DFT results

Task: estimate the GGA-PBE result for H substituting for O in BaSrNb2O6 [I4/mmm] (1 in 18).
Answer: electronic density of states near the Fermi level (within about 0.4 eV) 0.312 states/eV per atom

Q: What does BLYP give for the (11-20) surface plane of CoAl2 intermetallic [P-3m1, No. 164] (4.1 Å thin film)?
A: The WF is 3.51 eV.

Task: estimate the GGA-PBE result for the (110) surface plane of TiSnS4 (titanium tin sulfide) [Imma, No. 74] (10.2 Å thin film).
Answer: electron affinity (EA) 5.41 eV

Task: estimate the GGA-PBEsol result for the (010) surface plane of CoCuSi2 (cobalt copper silicide) [Pmc2_1, No. 26] (16.9 Å thin film).
Answer: γ_surf 1.92 J/m^2

Q: What does r2SCAN+D3(BJ) give for NiTeSe [P3m1, No. 156]?
A: The electronic density of states near the Fermi level (within about 0.4 eV) is 0.448 states/eV per atom.

Q: What does r²SCAN give for a film, in (110) orientation, of LiZnP (lithium zinc phosphide) (approximately 14 Å thick)?
A: The valence band maximum below the vacuum level is 4.23 eV.

Task: estimate the GGA-PBEsol result for Au substituting for Co (site 1 of 2) in Co3NiSi8 [Cmmm] (1 in 6).
Answer: cell parameter a 7.614 Å, cell parameter along the b axis 10.82 Å, lattice parameter c 3.811 Å, mean dopant–neighbour distance over the 8 closest atoms 2.488 Å and atomic volume change ΔΩ/Ω_0 4.172 %

Q: What does GGA-PBEsol give for In substituting for Al in GaAlNAs [R3m] (1 in 7)?
A: The cell parameter a is 3.541 Å, the lattice parameter c is 18.16 Å, the mean dopant–neighbour distance over the 3 closest atoms is 2.436 Å and the atomic volume change ΔΩ/Ω_0 is 2.624 %.

Task: estimate the LDA result for a 2D sheet of tetradymite (Bi2Te2S) (1 layer thick).
Answer: electron affinity (EA) 4.62 eV

Q: What does HSE06@PBE give for a 2D sheet of ordered InSe0.75S0.25 [Cm, No. 8] (1 layer thick) (remark: doubtful)?
A: The electron affinity (EA) is 4.08 eV.

Q: What does GGA-PBEsol give for Cu_Ag in L12 AgAu3 [Pm-3m, No. 221] (1 out of 8)?
A: The cell parameter a is 4.062 Å, the mean dopant–neighbour distance over the 12 closest atoms is 2.834 Å and the atomic volume change ΔΩ/Ω_0 is -0.846 %.

Q: What does GGA-PBEsol give for Ge_Al (next to 1 As and 3 P) in ordered AlP0.5As0.5 [R3m, No. 160] (+4.5% equibiaxial strain in (0001) ∥ cubic {111}, replacing 1 in every 14)?
A: The cell parameter a is 4.119 Å, the lattice parameter c is 18.81 Å, the mean dopant–neighbour distance over the 4 closest atoms is 2.533 Å and the atomic volume change ΔΩ/Ω_0 is -0.377 %.